## rhombohedral RbAuF6 (space group #148)
r2SCAN results
remark: doubtful
effective mass of electrons: 5.03 mₑ

## rhombohedral Al2CF2 (space group #166)
r2SCAN+rVV10 results
effective mass of electrons: 0.48 mₑ

## orthorhombic Cd3Hg2S4Te (space group #44)
r2SCAN results
remark: doubtful: the gap is so narrow that the bands may be inverted
effective mass of electrons: 0.06 mₑ

## orthorhombic Pb3CdS4 (space group #38)
r2SCAN+rVV10 results
effective mass of electrons: 0.18 mₑ

## hemusite (Cu6SnMoS8), pressure: 6 GPa
HSE06 results
effective mass of electrons: 2.18 mₑ

## trigonal CsInMo2O8 (space group #164), under uniaxial strain of +2.4% in the [11-20] direction
LAK results
effective mass of electrons: 2.52 mₑ

## rhombohedral GaBPAs (space group #160)
PBEsol results
effective mass of electrons: 0.31 mₑ

## crystalline borazine (BNH2), pressure: 2 GPa
LDA results
effective mass of electrons: 1.28 mₑ

## Pb3Cd2S5 (space group I4/mmm)
r2SCAN results
effective mass of electrons: 0.27 mₑ

## triclinic SbPTe2S4 (space group #1), lattice fixed to that of AsPTe2S4
r2SCAN results
remark: doubtful
effective mass of electrons: 0.36 mₑ

## rhombohedral Sr2BiSbO6 (space group #148), pressure: 12 GPa
PBEsol+D3 results
effective mass of electrons: 0.50 mₑ

## C3H6O (space group P21/c), at 3 GPa
r2SCAN+rVV10 results
effective mass of electrons: 2.67 mₑ

## tetragonal CFN (space group #129)
HSE06+D3 results
effective mass of electrons: 0.72 mₑ

## TiPt2S3Se3 (space group R3)
rev-vdW-DF2 results
effective mass of electrons: 1.17 mₑ

## triclinic C4H8N10O8 (space group #2)
vdW-DF2 results
remark: doubtful
effective mass of electrons: 5.12 mₑ

## tetragonal ZnAl2Se2S2 (space group #81)
HSE06 results
effective mass of electrons: 0.26 mₑ